DFT results

1. amorphous Al2O3 with 7.2 OH per nm², reaction Mo(CO)6 → Mo(CO)5* + CO at a full inhibitor layer of (dimethylamino)trimethylsilane (bound by SiMe3(NMe2) + H* → SiC3H9* + C2H7N; 2.7 per nm²), less one molecule per cell,, 1.11 nm² cell, gas at 10 Pa: transition-state theory on optB88-vdW//r2SCAN+rVV10 (remark: not checked against measurements; one patch of a glass that a learned potential made; the slab has a lower form; with estimated vibrations) log10 of the net rate per site in s⁻¹ at 150 °C, ignoring competing reactions -6.6, log10 of the net rate per site in s⁻¹ at 250 °C, ignoring competing reactions -5.6, log10 of the net rate per site in s⁻¹ at 350 °C, ignoring competing reactions -4.8
2. OH-terminated amorphous HfO₂ (6.7 OH nm⁻²), reaction O-H* + Hf(NMe2)4 → O-Hf(NMe2)3* + HNMe2 (Hf(NMe2)4 = tetrakis(dimethylamido)hafnium) at a full inhibitor layer of 2,2,6,6-tetramethyl-3,5-heptanedione (enol) (bound by Hthd + OH* → C11H19O2* + H2O; 1.7 per nm²), 1.19 nm² supercell, gas pressure 10 Pa: transition-state theory on HSE06-D3(BJ)//r2SCAN+rVV10 (remark: not checked against measurements; a surface atom is drawn up, over an unknown barrier; an unconfirmed saddle; one patch of a glass that a learned potential made; with estimated vibrations) log10 of the net rate per site in s⁻¹ at 150 °C, ignoring competing reactions -20.6, log10 of the net rate per site in s⁻¹ at 250 °C, ignoring competing reactions -17.7, log10 of the net rate per site in s⁻¹ at 350 °C, ignoring competing reactions -15.7
3. clean TiSi₂(001) with the C54 structure, reaction Hf(NMe2)4 → C8H23HfN4* + H* (by C-H scission; Hf(NMe2)4 = tetrakis(dimethylamido)hafnium) at a full inhibitor layer of acetic acid (bound by AcOH → C2H3O2* + H*; 3.2 per nm²), less one molecule per cell,, 1.57 nm² supercell, gas pressure 10 Pa: transition-state theory on r2SCAN+rVV10 (remark: not checked against measurements; assumes that the H is carried off; the slab has a lower form; with estimated vibrations) log10 of the net rate per site in s⁻¹ at 150 °C, ignoring competing reactions -0.3, log10 of the net rate per site in s⁻¹ at 250 °C, ignoring competing reactions -1.5, log10 of the net rate per site in s⁻¹ at 350 °C, ignoring competing reactions -2.4
4. Cu₂O(100) with 5.6 bridging OH/nm² (model of native copper oxide), reaction O-H* + TiCl4 → O-TiCl3* + HCl, 1.43 nm² supercell, gas pressure 10 Pa: transition-state theory on r2SCAN+rVV10 (remark: this method missed its lab check on sticking probabilities; includes a rearrangement of the surface; other bonds change too; with estimated vibrations) log10 of the net rate per site in s⁻¹ at 150 °C, ignoring competing reactions 4.3, log10 of the net rate per site in s⁻¹ at 250 °C, ignoring competing reactions 4.2, log10 of the net rate per site in s⁻¹ at 350 °C, ignoring competing reactions 4.2, log10 of the net rate per site in s⁻¹ at 450 °C, ignoring competing reactions 4.1